At the DFT (PBE) level, Pt3VBSi3 (P63/m) shows a formation energy from the elements of -0.12 eV per atom. At the r2SCAN meta-GGA level, Al2Ga3P2As3 (R3m) (remark: doubtful: it includes the strain energy of another functional's geometry) shows a formation energy from the elements of -0.56 eV per atom. According to PBE+D3(BJ), ordered Zn0.5Hg0.5Cl2 (P-4m2) has a formation energy from the elements of -0.91 eV per atom. At the revTPSS level, NbHf2TiSi8 (Pmm2) (remark: doubtful: it includes the strain energy of another functional's geometry) shows a formation energy from the elements of -0.65 eV per atom. According to PBE+D3(BJ), WMoS2Se2 (P3m1) has a formation energy from the elements of -0.79 eV per atom. According to DFT-LDA, SnBe2SiN4 (Aem2) has a formation energy from the elements of -0.98 eV per atom. At the DFT (PBE) level, Fe10Cr2Ho (Immm) shows a formation energy from the elements of 0.00 eV per atom. At the DFT (PBE) level, an ultrathin sheet of SnSe2 shows a formation energy from the elements of -0.34 eV per atom. According to DFT-LDA, TiMo (Pm-3m) has a formation energy from the elements of -0.08 eV per atom. At the DFT (PBE) level, Sc2InN3 (P-3m1) shows a formation energy from the elements of -1.20 eV per atom. According to PET-OMat-S (machine-learned potential), AgNaB2Se4 (I422) has a formation energy from the elements of -0.22 eV per atom. According to BLYP, ordered Sn0.375Ge0.625 (Cm) (remark: doubtful: it includes the strain energy of another functional's geometry) has a formation energy from the elements of 0.15 eV per atom. At the PET-OMAD-S (machine-learned potential) level, Sc4Y3N7 (C2/m) (C2/m order with 43% unlike pairs) shows a formation energy from the elements of -1.96 eV per atom. According to PET-OMat-S (machine-learned potential), AlAuSSe (R3m) has a formation energy from the elements of -0.35 eV per atom. At the DFT (PBEsol) level, ZrSi5N8 (F-43m) shows a formation energy from the elements of -1.10 eV per atom. At the MACE-MPA-0+D3(BJ) (machine-learned potential) level, SnTiPbBaO6 (I-4) shows a formation energy from the elements of -2.48 eV per atom. According to DFT (PBE), MgTe3 (P-421m) has a formation energy from the elements of -0.25 eV per atom. At the DFT-LDA level, Ge2SbGaS5 (P3m1) (remark: doubtful: it includes the strain energy of another functional's geometry) shows a formation energy from the elements of -0.42 eV per atom. According to MACE-MPA-0 (machine-learned potential), TaZrCN (P4/mmm) has a formation energy from the elements of -1.16 eV per atom. At the DFT (PBE) level, Pd3Pt2Fe2 (I4/mmm) shows a formation energy from the elements of -0.08 eV per atom. At the r2SCAN meta-GGA level, Ta3Mo5 (Pmmm) shows a formation energy from the elements of -0.12 eV per atom. At the DFT (PBEsol) level, Sn2C (Imma) shows a formation energy from the elements of 0.61 eV per atom. At the DFT (PBEsol) level, an ultrathin sheet of BiSb3Se6 (remark: doubtful: it includes the strain energy of another functional's geometry) shows a formation energy from the elements of -0.26 eV per atom. According to DFT (PBE), LaCsSeTe (Pmm2) has a formation energy from the elements of -1.39 eV per atom. At the MACE-MPA-0 (machine-learned potential) level, AlLaO3 (P21/m) shows a formation energy from the elements of -3.42 eV per atom. In experiments on La2Al2O6 (R-3c), the formation enthalpy is -3588 kJ/mol (298 K). According to DFT (PBE), InAgSeS (I212121) has a formation energy from the elements of -0.43 eV per atom. At the SevenNet-l3i5 (machine-learned potential) level, ordered CdS0.8Se0.2 (C2/m) shows a formation energy from the elements of -0.50 eV per atom. According to WC, VNbO5 (Cm) has a formation energy from the elements of -2.56 eV per atom. According to DFT (PBE), ordered NbAs0.25P0.75 (Cc) (Cc order with 38% unlike pairs) has a formation energy from the elements of -0.96 eV per atom. According to LAK, PbSi3O8 (Cmmm) (remark: doubtful: it includes the strain energy of another functional's geometry) has a formation energy from the elements of -2.17 eV per atom. According to PET-MAD-S 1.6 (machine-learned potential), Al2NP (Pmc21) has a formation energy from the elements of -0.96 eV per atom. At the r2SCAN+SOC level, Ti2CsCP (P4mm) (remark: doubtful: it includes the strain energy of another functional's geometry) shows a formation energy from the elements of -0.59 eV per atom.